r²SCAN gives orthorhombic Y3Sc3IrGe2 (Amm2) a mean Bader basin volume (Y) of 17.6 Å³, a mean Bader basin volume (Sc) of 13.3 Å³, a mean Bader basin volume (Ir) of 42.2 Å³ and a mean Bader basin volume (Ge) of 35.4 Å³.